Calculated properties

* CuHg<sub>2</sub>GaSe<sub>3</sub>S (space group Cm), Cm ordering, 50% unlike pairs: MACE-MPA-0 (machine-learned potential) energy measured from that of the Cm ordering with an unlike-pair fraction of 67% -1.102 meV atom⁻¹